Simulation summary

crystal; symmetry; system; method; remark; result
titanium silicide (TiSi₂); No. 70; C54, cell axes b < a < c, all-round equal tensile stress; DFT-r2SCAN; "not checked against measurements; approximate; only a few wavevectors were tested"; "true stress at the first instability (an elastic one) 20.4 GPa; engineering mean linear strain at the first instability 8.5 %"
Ru; No. 194; stretched equally in all directions within (11-20), thickness unconstrained; DFT-r2SCAN; "not checked against measurements; approximate; only a few wavevectors were tested"; "true stress at the first instability (by a soft phonon) 34.6 GPa; engineering biaxial strain at the first instability 6.6 %"